Calculations on TiGe3O8 (space group C222) with DFT-r2SCAN yield a mean separation ⟨d⟩ between germanium and its 6 closest neighbors of 1.895 Å.